Computed values

| Compound | Symmetry | System | Functional | Remark | Result | expt. |
|---|---|---|---|---|---|---|
| WTe2(001)/AlN(11-20) stack, fit 3 | - | - | r²SCAN+rVV10 | this method failed a lab check: work of separation | work of separation W_sep 0.346 J/m2 | - |
| WC(10-10)/tetragonal GeO2(100) stack | - | - | r²SCAN+rVV10 | - | shortest interatomic distance across the interface 2.10 Å; interfacial dipole -1.85 eV | - |
| ScSi(010)/orthorhombic perovskite BaTiO3(010) stack | - | - | r²SCAN+rVV10 | - | shortest interatomic distance across the interface 1.96 Å; interfacial dipole -0.910 eV | - |
| R-3m PdCoO2(0001) on P6/mmm BaAg5(11-21), fit 3 | - | - | r²SCAN+rVV10 | - | work of separation W_sep 3.04 J/m2; shortest interatomic distance across the interface 2.66 Å; interfacial contact potential 1.23 eV | - |
| CaF2(110)/TeO3(01-12) stack, fit 3 | - | - | r²SCAN+rVV10 | - | work of separation W_sep 0.400 J/m2; shortest interatomic distance across the interface 2.35 Å; interfacial dipole -0.910 eV | - |
| PtSn on amorphous ZrO2 | - | - | DFT (r2SCAN) | a learned potential made the glass; this method failed a lab check: effective work function on HfO₂ | effective metal work function 4.40 eV | - |
| In0.5625Al0.125Ga0.3125As/GaAsSb (43.75% Sb) on InP(001) | - | - | HSE06 + SOC | - | CBO (GaAs0.5625Sb0.4375 − In0.5625Al0.125Ga0.3125As) 0.327 eV; VBO (In0.5625Al0.125Ga0.3125As − GaAs0.5625Sb0.4375) -0.408 eV; calculated bandgap of In0.5625Al0.125Ga0.3125As 0.771 eV; calculated bandgap of GaAs0.5625Sb0.4375 0.690 eV | - |
| Ca2Al2O5(010)/tetragonal GeO2(100) stack | - | - | r²SCAN+rVV10 | - | work of separation W_sep 1.89 J/m2; shortest interatomic distance across the interface 1.78 Å; interfacial dipole -0.802 eV | - |
| Ta3Al2C(100)/CdAs2O6(10-10) stack | - | - | r²SCAN+rVV10 | this method failed a lab check: work of separation | work of separation W_sep 4.19 J/m2 | - |
| BaF2(111)/NaCl(100) stack | - | - | r²SCAN+rVV10 with HSE06 band edges | - | VBO (BaF2 − NaCl) -1.69 eV; CBO (BaF2 − NaCl) 0.457 eV | - |
| Sc2NbMoC3H | R3m | - | DFT (r2SCAN) | - | exothermicity of the reaction with Mg(s) 0.00 eV per Mg atom; weight gain in the first step of magnesium uptake 0.0 % | - |
| P4/mmm TiAlN2(001) [rock salt (100)] on Im-3m V(100) | - | - | r²SCAN+rVV10 | - | work of separation W_sep 5.33 J/m2; shortest interatomic distance across the interface 2.06 Å; interfacial contact potential -2.15 eV | - |
| PbMg2O4 | P4_122 | compare: structure | DFT-LDA | - | LDA equilibrium volume 11.88 Å^3/atom; E_form calculated within the LDA -2.201 eV per atom | - |
| InGaAs (56.25% In)/Al0.5Ga0.5As0.125Sb0.875 on InP(001) | - | - | HSE06 + SOC | - | CBO (Al0.5Ga0.5As0.125Sb0.875 − In0.5625Ga0.4375As) 0.961 eV; VBO (In0.5625Ga0.4375As − Al0.5Ga0.5As0.125Sb0.875) -0.544 eV; calculated bandgap of In0.5625Ga0.4375As 0.601 eV; calculated bandgap of Al0.5Ga0.5As0.125Sb0.875 1.02 eV | - |
| HfN | P-6m2 | - | DFT (r2SCAN) | - | rigidity modulus 158 GPa; Young's modulus (Y) 392 GPa | HfN (cubic, Fm-3m): shear modulus = 202 GPa; HfN (rock salt, Fm-3m): Young's modulus = 498 GPa (orientation average from single-crystal elastic constants) |
| Sc3AlO2 | P6_3/mmc | - | DFT (PBEsol) | - | calculated bandgap 0.00 eV | - |